Simulation summary

1. Hf5Ga3 (space group P63/mcm), neutral Ga interstitial, 32-atom cell: PBEsol (remark: doubtful: the average over energy may be far from the value at the Fermi level itself, and can even change the other way) density of states within about 0.4 eV of the Fermi level 0.761 states/eV per atom